Simulation summary

crystal & space group & method & remark & formation energy per atom [eV/atom] \\
\hline
RbYSeTe & No. 160 & HSE & doubtful: it includes the strain energy of another functional's geometry & -1.78 \\
NaYSSe & No. 160 & r²SCAN & - & -2.08 \\
NaLaTe2 & R3m & GGA-PBEsol & - & -1.33 \\
Mo$_{3}$Cu$_{2}$ & No. 139 & GGA-PBEsol & - & 0.24 \\
SnSe2O6 & P21/c & MACE-MPA-0 (machine-learned potential) & - & -1.22 \\
La$_{2}$YCl$_{3}$ & No. 12 & DFT-LDA & doubtful: it includes the strain energy of another functional's geometry & -1.60 \\
Zr$_{2}$W$_{2}$C$_{3}$ & No. 44 & r²SCAN & - & -0.41 \\
TaCu$_{5}$ & No. 65 & optB88-vdW & doubtful: it includes the strain energy of another functional's geometry & 0.17 \\